Calculated properties

When the yttrium nickel ruthenium germanide YNiRuGe2 (I-4m2) is calculated with DFT (r2SCAN), the bulk modulus is 140 GPa.